DFT results

r2SCAN+rVV10 run on YPdP (space group P6₃/mmc), +1% biaxial strain in the (0001) plane finished: density of states within about 0.2 eV of the Fermi level = 0.312 states/eV per atom, energy relative to the unstrained cell = 2.713 meV/atom, mean in-plane stress, positive in tension = 2.443 GPa
vdW-DF-C09 run on MgRuGa (space group Pmmm), +1.6% biaxial strain in the (100) plane finished: density of states within about 0.2 eV of the Fermi level = 0.670 states/eV per atom, mean Fermi velocity = 4.163 10⁵ m/s, energy relative to the unstrained cell = 4.466 meV/atom, mean in-plane stress, positive in tension = 2.094 GPa